Simulation summary

Al$_{2}$O$_{3}$ (amorphous, 7.2 surface F per nm²), F atom (bonded to Mo; F-Mo 1.82 Å; one of 4 alike) of intact adsorbed MoF6, coverage 0.90 per nm²
functional: HSE06 ΔSCF on r2SCAN+rVV10 geometries
remark: its lab check passed, but had no case like this; one small patch, and a learned potential made the glass; the surface is metastable, as it has a lower form; at best metastable, as a reacted form is lower; less sure, as electrons probably drifted into a level that the hole pulls down
F 1s binding energy (referenced to the vacuum level of the adsorbate-free surface, calibrated to one measured line): 693.20 eV